Computed values

r2SCAN+SOC run on AgAuCuGa2 (Fmm2) (remark: doubtful: it includes the strain energy of another functional's geometry) finished: mixing energy relative to Ag2CuGa2 and Au2CuGa2 in the I4mm structure = -14.92 meV atom⁻¹